DFT results

Compound, Case, Functional, Remark, Result
Ru at the Σ9 (111)/(-1-15)[1-10] asymmetric tilt grain boundary in fcc Cu, GB solute coverage = 1.0 atoms nm⁻², RPBE, the same calculation in r2SCAN missed its lab check; a lower structure may exist, segregation energy from its most stable site in bulk Cu (negative if bound) (most stable site) -0.07 eV
Zr diffusion along the coincidence interface of Cu(111) with N-terminated WC-type TaN(0001), "matched at 4:3 surface cells, rotated by 30°, TaN strained by -0.6% and -0.6%", RPBE, the same calculation in r2SCAN missed its lab check; an idealized interface, segregation energy from its most stable site in bulk Cu (negative if bound) -3.18 eV